## isolated slab with 6 metal-atom layers built from bulk P42/nmc HfO₂ in the (101) orientation, indexed on a 3.6 × 3.6 × 5.2 Å cell, bare, doped with 1 Ta for Hf and 1 N for O per 45 Å² cell, dopants in the middle layers
r²SCAN+rVV10 results
remark: not checked against measurements; the doped film is only metastable
solution energy (taking up monoclinic TaON and giving off monoclinic HfO2): 0.658 eV per Ta
size of the change in the vacuum-level discontinuity caused by doping: 0.03 eV